DFT results

DFT-r2SCAN run on BaCaO6Zr2 (space group P4/mmm, no. 123), at the lattice parameters of SrCaZr2O6 (remark: doubtful) finished: hole mass (harmonic mean over directions) = 1.281 m_e